crystal  symmetry  case  functional  remark  EA [eV]  measured
Cl1 F1 Rb1(110) surface  I4/mmm  8.4 Å film  vdW-DF-cx  -  3.08  -
In2AsBi  I-42d  (110) surface, 9.2 Å film  sX-LDA  -  4.09  -
Be2 Hg1 Se4 Zn1(010) surface  Cm  3.9 Å film  GGA-PBEsol  -  3.54  -
strontium monoxide(10-11) surface  P63/mmc  11.9 Å film  N12-SX  -  2.02  SrO (Fm-3m): electron affinity 1 eV
InGa2N2As  Imm2  (100) surface, 3.4 Å film  r²SCAN  -  3.83  -
Mo1 Se2 Te2 W1  -  neutral vacant tellurium site in a sheet, 36-atom cell  HISS  doubtful  4.00  -
Cd2 S2 Te1 Zn1(11-20) surface  P3m1  6.2 Å film  GGA-PBEsol  -  3.96  -
trigermanium tetranitride  -  slab model of the (0001) surface, about 8 Å thick, with As for the outermost N  HSEsol  -  4.41  -
ThCuAsO  P4/nmm  (100) surface, 7.9 Å film  N12-SX  doubtful: this k-mesh is coarse for a metal  2.65  -
Al1 As3 In4 Sb2(11-20) surface  R3m  4.4 Å film  HSE  -  3.45  -
Hf2 Pt1 Se4 Te2  -  neutral antisite tellurium on the selenium sublattice (site 2 of 4) in a sheet, 27-atom cell  HISS  doubtful  4.35  -
Ta3TeI7  P63mc  sheet, 2 layers  r2SCAN+D3(BJ)+SOC  doubtful  5.12  -
Cu1 Hg2 In1 Se4(010) surface  Cm  8.4 Å film  PBEsol+D3  -  4.20  -
Cu2 Hf1 S2 Se1(100) surface  C2/m  9.2 Å film  HSE  -  3.38  -
As1 P3  Pm  isolated sheet, 3 layers  HSE06+D3(BJ)  doubtful  3.94  -
Al1 In3 O6(11-20) surface  P-6m2  5.1 Å film  HISS  -  3.94  -
As2 Li3 Y1(10-10) surface  P-3m1  10.9 Å film  vdW-DF3-opt2  -  3.86  -
Ag1 Ca1 S3 Y1(001) surface  P21/m  8.8 Å film  GGA-PBEsol  -  3.91  -
YFBr2  Immm  sheet, 4 layers  vdW-DF2  -  4.13  -
In2 S3 Si1  P-1  isolated sheet, 3 layers  rVV10  doubtful: the k-points may have missed a band edge, or a crossing of bands  3.16  -
Ba2BiNbO6  C2/m  (010) surface, 12.0 Å film  DFT-LDA  -  2.35  -
RbTl2F7  Cmmm  (100) surface, 3.4 Å film  r²SCAN  -  6.56  -
O6 Sb1 Sr2 Y1(010) surface  P21/c  11.7 Å film  r2SCAN+SOC  -  2.93  -
Al1 Na1 Se2(100) surface  I4/mcm  3.8 Å film  GGA-PBEsol  -  3.10  -